Calculated properties

compound	symmetry	case	theory	remark	result	experiment
Zn<sub>2</sub>SeTe	R3m	Sb dopant on a Se site, 1-in-7 replacement	DFT (LDA)	doubtful	net spin moment of the cell 0.290 μB; largest spin moment on one atom 0.076 μB	-
disilicon dinitride oxide (Si<sub>2</sub>N<sub>2</sub>O)	-	(110) slab, approximately 9 Å thick, with As on the outermost N sites	HSE06@PBE	-	calculated smallest direct gap 2.186 eV	-
titanium dioxide (TiO<sub>2</sub>)	P6<sub>2</sub>22	(10-11) slab, slab thickness = 7.8 Å	DFT (PBE)	doubtful: it includes the strain energy of another functional's geometry	surface energy 0.32 J/m2	TiO2 (rutile, P42/mnm): mean surface energy 2.2 J/m² (surface enthalpy)
hexagonal LaCl3	P63/m	-	DFT (PBEsol)	-	lattice constant a 7.436 Å; lattice constant c 4.317 Å; density 3.940 g/cm³; mean distance to the nearest neighbour 2.918 Å; shortest distance between two atoms 2.918 Å	a = 7.483, c = 4.364 Å (hexagonal), density 3.84 g/cm³ (given as specific gravity)
Ru4GeSi3	R3	neutral Si vacancy, 32-atom cell	DFT (r2SCAN)	-	calculated gap between filled and empty levels 0.000 eV	-
Y<sub>4</sub>P<sub>2</sub>S<sub>3</sub>	P-43m	-	DFT (PBE)	-	bulk modulus 48 GPa	-
tungsten dioxide (WO<sub>2</sub>)	-	(100) slab, thickness: approx. 10 Å	DFT (PBEsol)	-	work function 5.94 eV	-
PtPBr	P3m1	nanosheet, 3 layers thick	PBE+D3(BJ)	-	mean distance to the nearest neighbour 2.479 Å; height between the outermost atoms 15.08 Å; mean spacing of the layers 6.017 Å	-
In<sub>2</sub>SbBi	P4mm	nanosheet, 1L nanosheet	rVV10	doubtful	density of states within about 0.2 eV of the Fermi level 0.363 states/eV per atom	-
Ga<sub>3</sub>In<sub>2</sub>Sb<sub>5</sub>	C2	-	DFT (r2SCAN)	-	lattice constant a 14.05 Å; lattice constant b 6.303 Å; lattice constant c 9.940 Å	-
3C-silicon carbide(110)	F-43m	12.4-Å-thick slab passivated with hydrogen	HSE06@PBE	-	calculated smallest direct gap 2.770 eV	bulk SiC (3C, F-43m): smallest direct gap 6.0 eV (298 K)
fcc ruthenium(111)	-	slab thickness = 6.6 Å	DFT (r2SCAN)	doubtful: it includes the strain energy of another functional's geometry	surface energy 2.39 J/m2	-
Tl3AsSe2S	Cm	-	DFT (r2SCAN)	-	density 7.089 g/cm³; mean distance to the nearest neighbour 2.647 Å; lattice constant a 7.540 Å; lattice constant b 9.904 Å; lattice constant c 6.245 Å; β of the conventional cell 118.1 °	-
AlGa<sub>2</sub>As<sub>3</sub>(100)	Imm2	slab thickness = 10.2 Å	HSE06@PBE	-	calculated smallest direct gap 1.854 eV	-
CuNiSe2	P3m1	neutral Se-on-Cu antisite (site 1 of 3), 36-atom cell	DFT (r2SCAN)	-	density of states within about 0.4 eV of the Fermi level 0.518 states/eV per atom	-
Al<sub>2</sub>Ga<sub>2</sub>SbAs<sub>3</sub>	R3m	-	PET-OMat-S (machine-learned potential)	-	volume 25.1 Å³/atom	-
SnBaGe<sub>2</sub>	Cmcm	-	DFT (LDA)	-	lattice constant a 6.953 Å; lattice constant b 11.72 Å; lattice constant c 5.051 Å; density 6.475 g/cm³; mean distance to the nearest neighbour 2.870 Å; shortest distance between two atoms 2.639 Å	-
SnMg<sub>2</sub>SiN<sub>4</sub>	I-4	Al dopant on a Si site, 1-in-4 replacement	DFT (PBEsol)	-	net spin moment of the cell 0.991 μB; largest spin moment on one atom 0.077 μB	-
Al<sub>4</sub>GaAs<sub>5</sub>	Cm	Si dopant on an As site (next to 3 Al and 1 Ga), 1-in-15 replacement	WC	doubtful: it includes the strain energy of another functional's geometry	substitution energy 1.91 eV	-
HfSn3S8	-	sheet	hybrid DFT (HSE06)	-	electron affinity 5.57 eV	-
SnRbCsI<sub>6</sub>	F-43m	-	DFT (LDA)	-	calculated widest gap near the Fermi level 1.962 eV; calculated gap between filled and empty levels 0.000 eV	-
Ga2SeS	-	neutral Se-on-S antisite in a sheet, 48-atom cell	DFT (PBE)	-	electron affinity 3.72 eV	-
SnZrHf<sub>2</sub>O<sub>8</sub>	Fmm2	neutral Zr antisite on the Hf site, 24-site supercell	PBE0@PBE	-	calculated widest gap near the Fermi level 6.266 eV; calculated gap between filled and empty levels 6.266 eV	-
CaF2-type cobalt disilicide(111)	-	slab thickness = 15.3 Å	DFT (PBE)	-	work function 4.99 eV	CoSi2 (Fm-3m): work function 4.4 eV